SiH2OCH3 adsorbed on Si-terminated TaSi2(10-12) was studied in rev-vdW-DF2 (remark: the surface itself rearranges), where its d(O–Si) in the adsorbate equals 1.85 Å and its r_max(Si–H), adsorbate-internal bonds equals 1.64 Å.

N on O's site in amorphous InGaZnO4 of low density (5.24 g/cm³) (charge 0, with N bonded to Ga at 1.89 Å, Ga at 1.89 Å, Zn at 1.99 Å) was studied in DFT-r2SCAN (remark: a learned potential made the glass), where its q_Bader of that N equals -1.16 e.